First-principles data

PBEsol on HSE06 geometries predicts that S on O's site next to a vacancy of Si in alpha-quartz SiO2 (space group P3221) (charge -1, spin 1/2, about C1 symmetry, nucleus: S with 1 O at 1.63 Å and 1 Si at 2.26 Å, part of the defect and with the most spin) (remark: this charge is never the stable one) has a quadrupole coupling eQVzz/h of ³³S of -43.4 MHz and a net spin on the atom (in its Voronoi cell) of 0.537 electrons.
r²SCAN with half a core hole predicts that an O atom (neighbours Zn at 1.82 Å (which has 3 O), Zn at 2.00 Å (4 O), Zn at 2.06 Å (4 O), Zn at 2.16 Å (4 O); 2.46 Å from the defect) at an O vacancy (charge +2; the missing O was bonded to 4 Zn; nearest metals Zn at 2.1 Å, Zn at 2.3 Å, Zn at 2.3 Å, Zn at 2.4 Å and Zn at 2.9 Å) in amorphous ternary oxide containing gallium and zinc in a mole ratio of 1 to 5 (remark: such values missed their lab check; a learned potential made the glass) has a shift of the onset of the O K-edge absorption (relative to the same atom without the defect) of -0.57 eV and a shift of the centroid of the O K-edge absorption (relative to the same atom without the defect) of -0.15 eV.
PBEsol ΔSCF on r²SCAN+rVV10 geometries gives a C atom (in C6H15InN; bonded to 3 H and In) of the adsorbed product of the step O-H* + InMe2(dmp) → O-InMe(dmp)* + CH4 (dmp = 3-dimethylaminopropyl) on ZnO(0001) (wurtzite, hydroxylated, 5.6 bridging OH/nm²) (coverage 0.92 per nm²) (remark: not checked against measurements; the slab has an unscreened polarization field; the product may have lower forms) a core-level C 1s binding-energy shift (relative to C bonded to 3 H and In in gaseous InMe2(dmp)) of -1.59 eV.
optB88-vdW//rev-vdW-DF2 gives CO-precovered (3.0 nm⁻²), Si-terminated Mo$_3$Si(110) with adsorbed SiHI$_2$ (1.35 nm² cell) (remark: the same calculation in rev-vdW-DF2 missed its lab check on clean surfaces) a formation energy (against HI(g), SiH4(g) and H2(g)) of -3.36 eV.
HISS predicts that an O-vacancy–2H complex near the interface of an orthorhombic Hf$_{0.5}$Zr$_{0.5}$O$_2$(100) layer on amorphous SiO$_2$ (5.9 Å into the orthorhombic Hf0.5Zr0.5O2 from interface 1) (remark: one site in one model; the passivant doesn't stay bonded at the defect; not checked against measurements) has a binding energy (positive if bound) relative to 2 free H atoms (Fermi level at the VBM of orthorhombic Hf0.5Zr0.5O2) of 11.03 eV.
r²SCAN predicts that an O atom (bonded to 1 In, 2 Ga and 1 Zn; 3.09 Å from the defect) at interstitial H (charge -1; as a hydroxyl; nearest metals Ga at 2.3 Å, In at 2.7 Å, Zn at 2.7 Å, In at 2.9 Å and In at 3.0 Å) in amorphous In-Ga-Zn-O (In:Ga:Zn = 2:1:3) (remark: such values missed their lab check; a learned potential made the glass; the structure isn't a minimum in HSE06; it may ionize in a larger cell; metals trap two of the electrons, and in HSE06 such forms are almost never as stable as charge +1; the sign means little, as η is near 1) has a quadrupole coupling C_Q of ¹⁷O of -2.46 MHz and a field-gradient asymmetry η of 0.95.
PBEsol on HSE06 geometries predicts that a complex of H in an interstitial position and a Nb atom occupying a Hf lattice site in m-hafnia (charge -1, spin 1/2, about C1 symmetry, nucleus: O with 2 Hf at 2.01 to 2.09 Å, 1 Nb at 2.10 Å and 1 H at 2.13 Å, 2.1 Å from the atom with the most spin) has an isotropic ¹⁷O hyperfine coupling a of 2.50 MHz, an axial ¹⁷O hyperfine coupling b (A∥ = a + 2b) of -3.86 MHz, a quadrupole coupling eQVzz/h of ¹⁷O of -1.85 MHz and a net spin on the atom (in its Voronoi cell) of 0.037 electrons.
HSE06 on r²SCAN geometries gives an In atom (bonded to 6 O; 3.07 Å from the defect) at an O vacancy holding two H (charge 0; as two H on metals; the missing O was bonded to 1 In and 2 Ga; nearest metals Ga at 1.9 Å, Ga at 2.0 Å, In at 2.5 Å, In at 3.1 Å and In at 3.3 Å) in amorphous ternary oxide containing indium and gallium in a mole ratio of 2 to 1 (remark: such values missed their lab check, which had only other elements; a learned potential made the glass) a quadrupole coupling C_Q of ¹¹⁵In of -172 MHz.
r²SCAN+rVV10 predicts that the band of the bend of OH bonded to In and Zn (the higher in wavenumber of 2 such; one mode per cell) at the reacting site after the step O-H* + O-SiH2(NHtBu)* → (O)2SiH2* + tBuNH2 (earlier: SiH2(NHtBu)2 binds at O-H and loses NHtBu as tBuNH2) on amorphous InGaZnO4 with 6.9 OH per nm² (1.2 nm² cell) (remark: such values missed their lab check in r2SCAN+rVV10; one small patch, and a learned potential made the glass; the product may have lower forms) has a harmonic wavenumber of 839 cm-1 and a harmonic wavenumber with D in place of H of 624 cm-1.
RPBE on r²SCAN+rVV10 geometries predicts that a wurtzite Ga$_{0.67}$Sc$_{0.33}$N(0001) film sandwiched between Si-terminated CoSi$_2$(111) electrodes under short-circuit conditions (8 cation planes thick, ordered alloy with zigzag chains of the rarer cation, fluorite-type CoSi2 strained to fit the film, abrupt single-domain model) (remark: the same calculation in HSE06 missed its lab check) has an electron barrier (interface that the polarization points away from) of 0.76 eV, an electron barrier (interface that the polarization points toward) of 1.34 eV, a hole barrier (interface that the polarization points away from) of 2.44 eV and a hole barrier (interface that the polarization points toward) of 1.85 eV.
r²SCAN+rVV10 gives restructured a-Ta$_2$O$_5$ with OH groups after adsorption of 4.7 HCl molecules per nm² (1.27 nm² cell) (remark: a rebuilt layer, which a real surface needn't reach; from a provisional projection; one patch of a glass that a learned potential made; the starting surface has a lower form) a mean ICOHP of the intact back bonds to Ta before the modification (surface O bonded to 1 H of the added atoms) of -7.06 eV and a mean ICOHP of the intact back bonds to Ta after the modification (surface O bonded to 1 H of the added atoms) of -5.11 eV.
HSE06 ΔSCF predicts that an O atom (bonded to 2 Al at 1.82 to 1.91 Å, 1 In at 2.16 Å and 1 Zn at 2.18 Å; 2.5 Å from the defect's centre; 0.6 Å into the amorphous Al2O3 from the interface) at an O vacancy (charge +2; 0.4 Å into the amorphous Al2O3 from the interface) in a stack of all-amorphous Al$_2$O$_3$-on-In$_3$GaZn$_2$O$_8$ stack (remark: atoms' shifts narrowly missed their lab check; one small model of the interface; includes a wider rearrangement of the stack) has a core-level O 1s binding-energy shift (relative to the mean line inside the amorphous Al2O3 without the defect) of 0.51 eV.
r²SCAN gives an O atom (bonded to 3 In; 3.92 Å from the defect) at interstitial H (charge -1; as a hydroxyl; nearest metals Ga at 2.5 Å, In at 2.5 Å, In at 2.7 Å, In at 2.7 Å and In at 2.8 Å) in amorphous ternary oxide containing indium and gallium in a mole ratio of 1 to 1 (remark: such values missed their lab check; a learned potential made the glass; it may ionize in a larger cell; metals trap two of the electrons, and in HSE06 such forms are almost never as stable as charge +1; includes a lasting rearrangement of the glass) a quadrupole coupling C_Q of ¹⁷O of 6.89 MHz and a field-gradient asymmetry η of 0.08.
PBE0-D3(BJ)//ωB97X-D3(BJ) predicts that the homogeneous gas-phase protolytic reaction between MoOCl$_3$ and H$_2$O$_2$ producing MoO(OOH)Cl$_2$ and HCl (remark: the same calculation in ωB97M-V missed its lab check on transition metals' reaction enthalpies) has a reaction enthalpy at 298 K of -10.2 kJ/mol.
GGA-PBEsol gives a single Pt adatom on Cu(100) under 3% of biaxial compression (remark: the same calculation in r2SCAN+rVV10 missed its lab check on metal adatoms) an adsorption energy from the free atom (negative if bound) of -5.525 eV.
rev-vdW-DF2 on r²SCAN+rVV10 geometries predicts that Ca/1T-PtS$_2$ monolayer with one upper-face S monovacancy (one Ca atom, no substrate) (remark: not checked against measurements; assumes that the spin changes freely) has a barrier to pass through the sheet from where it lands (from above) of 2.21 eV and a barrier to pass through the sheet from where it lands (from below) of 2.36 eV.
HISS gives an As vacancy with extra F near the As-terminated In$_{0.5}$Ga$_{0.5}$As(001)/Al$_2$O$_3$ interface (1.1 Å into the In0.5Ga0.5As from interface 1, the upper As-terminated (001) face of In0.5Ga0.5As against Al2O3) (remark: one site in one model; shallow levels aren't counted) a stable charge with the Fermi level at the VBM of In0.5Ga0.5As of 2 e and a stable charge with the Fermi level at the CBM of In0.5Ga0.5As of 0.00 e.
harmonic transition-state theory on RPBE//rev-vdW-DF2 gives the reaction Ni(EtCp)2* → Ni(cyclo[C(CHCH3)CHCHCHCH])(EtCp)* + H* on Al/Ni-terminated NiAl(110) precovered with 7.3 CH3 per nm² (1.64 nm² cell) (remark: may be too fast, as any rise to the separated fragments isn't counted; the reactant is unbound in this method, so this means little) a log10 of the forward rate constant in s⁻¹ (200 °C) of -5.5, a log10 of the forward rate constant in s⁻¹ (300 °C) of -2.3 and a log10 of the forward rate constant in s⁻¹ (400 °C) of -0.1.
RPBE on r²SCAN+rVV10 geometries predicts that a wurtzite ZnO(0001) film sandwiched between V-terminated VN(111) electrodes under short-circuit conditions (8 cation planes thick, rock-salt VN strained to fit the film, single domain) (remark: not checked against measurements; an electrode reconstructed; an interface reacted; carriers spilled into the film in r2SCAN+rVV10, so barriers and fields reflect a pinned band edge, not the interface) has an out-of-plane electric field in the film (negative if it opposes the polarization) of 5.9 MV/cm.
harmonic transition-state theory on RPBE//rev-vdW-DF2 predicts that NH$_3$_ads + Br_ads → NH$_2$_ads + HBr_ads on mixed Si/Ti-terminated C54-TiSi$_2$(131) (a < b < c) has a log10 of the forward rate constant in s⁻¹ (200 °C, per site at unit coverages) of -11.9, a log10 of the forward rate constant in s⁻¹ (300 °C, per site at unit coverages) of -7.8, a log10 of the forward rate constant in s⁻¹ (400 °C, per site at unit coverages) of -5.0 and a log10 of the backward rate constant in s⁻¹ (300 °C, per site at unit coverages) of 8.2.
DLPNO-CCSD(T)/CBS//B3LYP-D4 plus ωB97M-V/SMD solvation with no outer waters gives the complexation equilibrium [Pt(C$_3$H$_2$O$_4$)(H$_2$O)$_2$](aq) + C$_3$H$_2$O$_4$²⁻(aq) ⇌ [Pt(C$_3$H$_2$O$_4$)$_2$]²⁻(aq) + 2 H$_2$O (ligand, in any protonation state: malonate) (remark: the same calculation in ωB97M-V/SMD missed its lab check; the method's mean absolute error on like measurements is 9.5 log units; a structure keeps a stray imaginary mode) a log10 of the binding constant at 25 °C of 18.3.
HSE06 on r²SCAN geometries predicts that substitutional Au on the Ga site at the Ga-core 30° Shockley partial in GaAs (gallium(III) arsenide) (space group F$\bar{4}$3m) (Burgers vector 1/6⟨112⟩, line along ⟨110⟩, glide plane (111), core structure: glide set, with its core atoms paired along the line, one defect per 16.0 Å of line) (remark: the same calculation in r2SCAN missed its lab check in Si) has a binding energy to the dislocation (positive if they attract, Fermi level 0.42 eV above the valence band) of 1.50 eV and a binding energy to the dislocation (positive if they attract, Fermi level 1.27 eV above the valence band) of 0.11 eV.
r²SCAN gives an Os atom occupying a W lattice site in WSi$_2$ (tungsten disilicide) (space group I4/mmm) (rich limits set by the pure elements or spontaneous vacancies, ignoring other compounds) (remark: not checked against measurements; may not be converged with the cell's size) a solution energy (W-rich, Os from bulk Os) of 0.74 eV and a solution energy (Si-rich, Os from bulk Os) of -0.20 eV.
LAK ΔSCF on r²SCAN geometries gives an O atom (neighbours In at 2.11 Å (which has 5 O), In at 2.23 Å (5 O), In at 2.30 Å (6 O), In at 2.31 Å (6 O); 2.41 Å from the defect) at interstitial H (charge -1; as H on metal; nearest metals In at 1.9 Å, In at 2.0 Å, In at 2.8 Å, Zn at 3.0 Å and In at 3.2 Å) in amorphous In-Zn oxide (In:Zn = 5:1) (remark: not checked against measurements; a learned potential made the glass; usually not the lowest form at this charge; includes a lasting rearrangement of the glass; without the cell's charged background, about 0.2 eV higher per unit of positive charge) a core-level O 1s binding-energy shift (relative to its element's mean in the defect-free film) of -0.28 eV.
r²SCAN predicts that a complex of a Sb substitutional and a P substitutional in germanium-I (at the measured lattice, charge 0, C3v symmetry, local vibrational mode: the only one, 2-fold degenerate) has a share of the mode's kinetic energy (on the defect's P) of 0.76, a share of the mode's kinetic energy (on a Ge 2.35 Å from the defect's P, the highest in share of 3 such) of 0.07, a share of the mode's kinetic energy (on a Ge 2.35 Å from the defect's P, the 2nd highest in share of 3 such) of 0.07 and a share of the mode's kinetic energy (on a Ge 2.35 Å from the defect's P, the 3rd highest in share of 3 such) of 0.07.
RPBE on r²SCAN geometries gives vacancy-mediated Ru diffusion in AlIr (space group Pm$\bar{3}$m) (on Ir's site, paired with a vacancy of Ir) (remark: the same calculation in r2SCAN missed its lab check; an upper bound) an activation energy of diffusion at a fixed vacancy concentration of 4.81 eV.
G0W0@ωB97X-D3(BJ)//ωB97X-D3(BJ) gives gaseous MoCpCl2 (name: dichloro(cyclopentadienyl)molybdenum) (remark: not checked against measurements) a binding energy of occupied level 1 (counted from the highest, with levels of like energy grouped) of 7.7 eV, a binding energy of occupied level 2 (counted from the highest, with levels of like energy grouped) of 8.4 eV, a binding energy of occupied level 3 (counted from the highest, with levels of like energy grouped) of 9.2 eV, a binding energy of occupied level 4 (counted from the highest, with levels of like energy grouped) of 9.9 eV, a binding energy of occupied level 5 (counted from the highest, with levels of like energy grouped) of 10.1 eV and a binding energy of occupied level 6 (counted from the highest, with levels of like energy grouped) of 10.6 eV.
HISS gives a complex of a Se substitutional and a Ge substitutional in diamond cubic silicon (net spin 0 μB at charge +2 and 1 μB at charge +1) a mass-weighted displacement ΔQ between the charge states (+2/+1) of 0.68 amu^½ Å and a largest displacement of an atom between the charge states (+2/+1) of 0.06 Å.
LC-ωPBE-D3(BJ)/SMD//B3LYP-D4 predicts that F⁻-induced Ge–Si bond scission in the SiGe model cluster GeH$_2$(SiH$_3$)-SiH$_3$ in water (4 further explicit waters, etchant at 1 mol/L, direct path with no adduct) (remark: this method missed its lab check) has a Gibbs energy of the reactant complex relative to the separated reactants (25 °C) of 20.3 kJ/mol, a Gibbs energy of the first transition state relative to the separated reactants (Ge-F forms, Ge-O forms and Ge-Si breaks, 25 °C) of 183.6 kJ/mol, a Gibbs energy of the intermediate relative to the separated reactants (with the bond broken and a new group on the center, 25 °C) of 178.9 kJ/mol, a Gibbs energy of the second transition state relative to the separated reactants (Ge-F breaks and H transfer, 25 °C) of 180.0 kJ/mol and a Gibbs energy of the product complex relative to the separated reactants (25 °C) of 42.3 kJ/mol.
r²SCAN with a full core hole gives an O atom (neighbours In at 2.07 Å (which has 5 O), In at 2.12 Å (6 O), In at 2.14 Å (6 O)) in amorphous In-Ga-Zn-O (In:Ga:Zn = 10:1:1) (defect-free, quenched sample 7, 1 eV broadening, energy scale calibrated to ZnO's measured peak) (remark: such values missed their lab check; a learned potential made the glass) an onset of the O K-edge absorption (where the cross-section reaches 0.25 Mb) of 531.19 eV, a centroid of the O K-edge absorption (over 528 to 548 eV) of 538.29 eV, a peak energy of the O K-edge absorption (1st of 5 peaks) of 533.8 eV, a peak energy of the O K-edge absorption (2nd of 5 peaks) of 536.0 eV, a peak energy of the O K-edge absorption (3rd of 5 peaks) of 538.2 eV and a peak energy of the O K-edge absorption (4th of 5 peaks) of 541.1 eV.
PBEsol ΔSCF on r²SCAN geometries gives a complex of a Ti atom occupying a Hf lattice site and a Mg atom occupying a Hf lattice site in ordered Hf$_{0.5}$Zr$_{0.5}$O$_2$ (space group Pc) (polar orthorhombic phase, Hf and Zr in alternate (001) planes, charge 0, atom: Ti with 6 O at 1.84 to 2.29 Å, part of the defect) (remark: such values missed their lab check, which had only other elements) a core-level Ti 2p binding-energy shift (relative to Ti on Hf's site at charge 0) of -0.21 eV.
detailed balance with unit sticking on optB88-vdW//rev-vdW-DF2 gives surface-bound cyclo-CH$_2$CH$_2$CH$_2$CH$_2$CH$_2$ on Si-terminated, (210)-oriented HfSi (unit cell with b < c < a) (remark: the same calculation in rev-vdW-DF2 missed its lab check on binding energies) a log10 of the desorption rate constant in s⁻¹ (200 °C) of 10.1, a log10 of the desorption rate constant in s⁻¹ (300 °C) of 11.2 and a log10 of the desorption rate constant in s⁻¹ (400 °C) of 11.9.